Simulation summary

According to r2SCAN, AgNi3Cu3Al (space group R3m) has an atomic volume of 12.0 Å³/atom.

At the HSE06 level, tetragonal Al₂GeSe (space group I4̄2d) shows a calculated E_gap of 1.84 eV.

According to HLE17, Mg2STe (space group I-42d) has a hole conductivity effective mass (directional harmonic mean) of 1.116 mₑ.

At the HSE06+D3(BJ) level, hexagonal W₂N₃ ([0001] axis strained by +3.6%, remaining dimensions unchanged) shows a calculated E_gap of 0.00 eV.

At the WC level, rhombohedral Zr₂Hf₂N₃ (space group R3m) (remark: doubtful: it includes the strain energy of another functional's geometry) shows an E_form of -1.85 eV atom⁻¹.

At the r2SCAN level, cubic AlPd₇ (space group Fm3̄m) shows a lattice constant a of 7.779 angstrom, a volumetric mass density of 10.89 g/cm3 and a mean NN distance of 2.750 angstrom.

According to PBEsol, rhombohedral Zn₃Mg₄O₇ (space group R3m) has an E_form of -2.21 eV atom⁻¹.

At the PET-OMat-S (machine-learned potential) level, Ga2InNAs2 (space group P3m1) shows a C44 of 23.66 GPa, a polycrystalline Poisson's ratio ν (Hill average) of 0.413 and an empirical Vickers hardness estimate of 1.743 GPa.